First-principles data

| Formula | System | Method | Remark | log10 of the rate constant for non-dissociative desorption in s⁻¹ at 250 °C | log10 of the rate constant for non-dissociative desorption in s⁻¹ at 400 °C |
|---|---|---|---|---|---|
| clean W(110) surface | Si2Cl6 adsorbed on a full inhibitor layer of (dimethylamino)trimethylsilane (bound by SiMe3(NMe2) → SiC5H14N* + ½ H2; 2.0 per nm²), 1.48 nm² cell | transition-state theory on optB88-vdW//r2SCAN+rVV10 | not checked against measurements; it binds more strongly between the inhibitors; with estimated vibrations | 11.7 | 12.9 |